| compound | space group | case | experiment | method | static k value |
|---|---|---|---|---|---|
| zinc-blende BP | F-43m | biaxially strained by -4.5% in the (111) plane, cell otherwise fixed | unstrained BP (zincblende, F-43m): static permittivity = 11 (300 K) | PBEsol | 9.7 |